DFT results

[HSE06 hybrid DFT] AgPdZr₄ in P4/mmm, neutral Zr monovacancy (13-fold site), 24-atom cell: density of states within about 0.4 eV of the Fermi energy = 0.596 states/eV per atom
[DFT (PBEsol)] FrCoBr3 in P63/mmc: density of states within about 0.4 eV of the Fermi energy = 0.731 states/eV per atom, spin polarization near the Fermi level = -68.76 %, largest on-site spin moment = 2.377 μB
[r2SCAN meta-GGA] In₂Y₄O in I4/mmm: density of states within about 0.4 eV of the Fermi energy = 0.475 states/eV per atom
[DFT-LDA] ZrNi2 in Fd-3m: density of states within about 0.4 eV of the Fermi energy = 1.079 states/eV per atom
[r2SCAN meta-GGA] Y₂TeS in P6₃/mmc, N-on-S substitution, 1 in 8: density of states within about 0.4 eV of the Fermi energy = 0.297 states/eV per atom
[r2SCAN meta-GGA] Pd₃RhAs₈ in R-3, In-on-Pd substitution, 1 in 6: density of states within about 0.4 eV of the Fermi energy = 0.330 states/eV per atom
[DFT (PBEsol)] Ti3TaC2N2 in R-3m: density of states within about 0.4 eV of the Fermi energy = 0.359 states/eV per atom
[DFT-LDA] AlTa₄C₃ in P6₃/mmc, Au-on-Ta substitution (6-fold site), 12.5% Au: density of states within about 0.4 eV of the Fermi energy = 0.326 states/eV per atom
[DFT-LDA] monoclinic V₆C₅ in C2/m: density of states within about 0.4 eV of the Fermi energy = 0.478 states/eV per atom
[mBEEF] Cr3Si-type Nb₃Si, Cd-on-Si substitution, 1 in 8: density of states within about 0.4 eV of the Fermi energy = 1.036 states/eV per atom
[DFT-LDA] Al₂AsSb in R-3m: density of states within about 0.4 eV of the Fermi energy = 0.360 states/eV per atom
[GAM] Co₇Fe₅ in P3m1, Ru-on-Fe substitution (site 5 of 5), 20% Ru: density of states within about 0.4 eV of the Fermi energy = 1.117 states/eV per atom, spin polarization near the Fermi level = -62.42 %, total magnetization of the cell = 22.4 μB, largest on-site spin moment = 2.713 μB
[r2SCAN meta-GGA] Ir₂La₅O₁₂ in C2/m, neutral O monovacancy (site 1 of 4), 38-atom cell (remark: doubtful: the average over energy may be far from the value at the Fermi level itself, and can even change the other way): density of states within about 0.4 eV of the Fermi energy = 0.394 states/eV per atom
[r²SCAN+SOC] W3VS7Te in P1 (remark: doubtful): density of states within about 0.4 eV of the Fermi energy = 0.298 states/eV per atom
[HSE06 hybrid DFT] Ca2Pd3Zn in R-3m, neutral Ca vacancy, 24-atom cell: density of states within about 0.4 eV of the Fermi energy = 0.267 states/eV per atom
[r2SCAN meta-GGA] Ir₄V₂Ti₂ScY in C222: density of states within about 0.4 eV of the Fermi energy = 0.730 states/eV per atom, G_H = 47.91 GPa, aggregate Young's modulus Y (VRH) = 131.6 GPa, E_mix (ref. YTiVIr₂ and ScTiVIr₂, both I-4m2) = 3.169 meV/atom, Poisson's ratio (Voigt–Reuss–Hill average) = 0.373, polycrystalline longitudinal sound velocity = 4.849 km/s
[r2SCAN meta-GGA] Al₈AgY₂ in P4/mmm, neutral Ag-on-Al antisite (site 3 of 3), 33-atom cell: density of states within about 0.4 eV of the Fermi energy = 0.282 states/eV per atom
[r2SCAN meta-GGA] rock-salt YP in Fm-3m, neutral H in an interstitial position, 32-atom cell: density of states within about 0.4 eV of the Fermi energy = 0.108 states/eV per atom
[r2SCAN meta-GGA] D019 PtCo₃, neutral Co monovacancy, 24-atom cell: density of states within about 0.4 eV of the Fermi energy = 0.712 states/eV per atom, spin polarization near the Fermi level = -64.06 %, total magnetization of the cell = 35.18 μB, largest on-site spin moment = 2.107 μB
[PBEsol+SOC] Ni₇Fe₅Mn₂ in P4/mmm: density of states within about 0.4 eV of the Fermi energy = 1.043 states/eV per atom, largest on-site spin moment = 2.519 μB, maximum absolute local orbital moment = 0.052 μB
[HISS] beta′-Mg₉Si₅, Pt-on-Si substitution (site 3 of 3), 1 in 10: density of states within about 0.4 eV of the Fermi energy = 0.183 states/eV per atom
[r²SCAN+D3(BJ)] Nb₃TaSe₈ in P-3m1: density of states within about 0.4 eV of the Fermi energy = 0.528 states/eV per atom, E_mix (ref. TaSe₂ and NbSe₂, both P-3m1) = -1.826 meV/atom
[HSE06 hybrid DFT] Ag₂AuCa₄ in R-3m, neutral Ag monovacancy, 28-atom cell: density of states within about 0.4 eV of the Fermi energy = 0.581 states/eV per atom
[DFT (PBEsol)] PdFe₃Ti₄ in P4/mmm, neutral Fe monovacancy (site 2 of 3), 32-atom cell: density of states within about 0.4 eV of the Fermi energy = 0.894 states/eV per atom, spin polarization near the Fermi level = 8.21 %, total magnetization of the cell = 0.945 μB, largest on-site spin moment = 0.458 μB
[HSE06 hybrid DFT] Sn₄AuSb₃ in Pmn2₁, Li-on-Sn substitution (site 1 of 3), 1 in 16: density of states within about 0.4 eV of the Fermi energy = 0.154 states/eV per atom
[GFN1-xTB (tight binding)] Sn2Si6C7Ge in R3m: density of states within about 0.4 eV of the Fermi energy = 0.058 states/eV per atom
[r2SCAN meta-GGA] Sc3ZnAl2 in P4/mmm: density of states within about 0.4 eV of the Fermi energy = 0.510 states/eV per atom
[r²SCAN+rVV10+SOC] WTaSe₂Te₂ in P3m1, S-on-Se substitution (site 2 of 4), 1 in 12: density of states within about 0.4 eV of the Fermi energy = 0.377 states/eV per atom
[r²SCAN+SOC] Cu₉Ag₂Ca in C2/m, neutral Cu monovacancy (site 2 of 3), 36-atom cell: density of states within about 0.4 eV of the Fermi energy = 0.310 states/eV per atom
[HSE12s] Al₂InY₅ in Fmmm: density of states within about 0.4 eV of the Fermi energy = 0.740 states/eV per atom
[HSE06 hybrid DFT] Ba2YHfO6 in Fm-3m, V substituting for Hf, 1 in 4 (remark: doubtful: the cell isn't fully relaxed): density of states within about 0.4 eV of the Fermi energy = 0.327 states/eV per atom, spin polarization near the Fermi level = -74.81 %, total magnetization of the cell = 3 μB, largest on-site spin moment = 0.209 μB
[DFT (PBEsol)] RuSrP₂O₈ in C2/m, As-on-P substitution, 1 in 6: density of states within about 0.4 eV of the Fermi energy = 0.235 states/eV per atom, spin polarization near the Fermi level = -70.83 %, total magnetization of the cell = 6 μB, largest on-site spin moment = 1.160 μB